HISS predicts that Ca$_{2}$La$_{2}$Ag$_{8}$Si$_{7}$Ge (#139) (closely spaced dopants) (remark: doubtful: it includes the strain energy of another functional's geometry) has an interaction energy of the pair (negative for attraction) of -0.023 eV.
MACE-MPA-0 (machine-learned potential) gives Ir$_{9}$FeSn$_{8}$ (#8) (far configuration) an interaction energy of the pair (negative for attraction) of 0.014 eV.
HISS gives Ag$_{10}$Au$_{2}$AlSn$_{3}$ (#25) (far configuration) (remark: doubtful: it includes the strain energy of another functional's geometry) an interaction energy of the pair (negative for attraction) of 0.179 eV.
r²SCAN predicts that In8PoS7Se4 (P1) (middle pair) has an interaction energy of the pair (negative for attraction) of 0.014 eV.
PBEsol gives Ba3Ti3PO8 (P1) (far pair) (remark: doubtful) an interaction energy of the pair (negative for attraction) of -1.117 eV.
PBEsol gives In$_{2}$Ga$_{13}$Al$_{9}$N$_{15}$P$_{9}$ (#8) (intermediate pair) (remark: doubtful: the cells may differ in a second way, such as a distortion that only some of them made, so their differences needn't come from the stated change) an interaction energy of the pair (negative for attraction) of -1.373 eV.
HSE06 gives Y$_{4}$Ru$_{6}$SiGe$_{9}$ (#1) (intermediate pair) (remark: doubtful: it includes the strain energy of another functional's geometry) an interaction energy of the pair (negative for attraction) of -0.057 eV.
PET-OMat-S (machine-learned potential) predicts that InAlGa6Sb8 (Fmm2) (far pair) has an interaction energy of the pair (negative for attraction) of 0.001 eV.
LDA predicts that Ga$_{7}$HgP$_{4}$As$_{4}$ (#1) (intermediate pair) (remark: doubtful: it includes the strain energy of another functional's geometry) has an interaction energy of the pair (negative for attraction) of 0.034 eV.
PET-OMAD-S (machine-learned potential) predicts that Ge$_{23}$Se (#1) (closely spaced dopants) (remark: doubtful: the cells may differ in a second way, such as a distortion that only some of them made, so their differences needn't come from the stated change) has an interaction energy of the pair (negative for attraction) of -0.190 eV.
r2SCAN+SOC gives Hf$_{2}$W$_{10}$Mo$_{9}$C$_{21}$ (#143) (intermediate pair) (remark: doubtful: it includes the strain energy of another functional's geometry) an interaction energy of the pair (negative for attraction) of 0.190 eV.
r2SCANh gives Fr$_{5}$RbH$_{2}$Cl$_{4}$ (#8) (closely spaced dopants) (remark: doubtful: it includes the strain energy of another functional's geometry) an interaction energy of the pair (negative for attraction) of -0.021 eV.